formula; case; theory; result
transition state of the gas-phase protolysis Co(EtCp)2 + CH3OH → Co(CH3O)(EtCp) + EtCpH; "quartet path; EtCpH: 1-ethylcyclopentadiene"; ωB97X-D3(BJ); "breaking Co–C bond length 2.31 Å; Mayer bond order of the breaking Co–C bond 0.74; breaking H–O bond length 1.32 Å; Mayer bond order of the breaking H–O bond 0.30; r(Co–O) for the bond being formed 1.92 Å; Mayer bond order of the developing cobalt–oxygen bond 0.52"
transition state of the gas-phase protolysis Co(EtCp)2 + HCl → Co(EtCp)Cl + EtCpH; "doublet path, step 2 of 2; EtCpH: 1-ethylcyclopentadiene"; ωB97X-D3(BJ); "Co–C distance (bond broken in the reaction) 2.03 Å; Co-C MBO (bond broken on reaction) 1.96; H–Cl distance (bond broken in the reaction) 2.26 Å; H-Cl MBO (bond broken on reaction) 0.13; Co–Cl separation for the bond created by the reaction 3.47 Å; cobalt-chlorine bond order from Mayer analysis for the bond that the reaction forms 0.13"